Simulation summary

Calculations on a neutral Zn atom on Ga's site in GaN (0001) growth surface, 2×2, with N adatoms and H surface coverage (1.05 nm² cell) with HSE06-D3(BJ)//r2SCAN+rVV10 (remark: r2SCAN+rVV10 missed its lab check; the polar slab has an unscreened field) yield a segregation energy from the fifth atomic layer to the top atomic layer (a covered site) (negative if favourable) of -0.17 eV and a segregation energy from the fifth to the third atomic layer (negative if favorable) of -0.44 eV.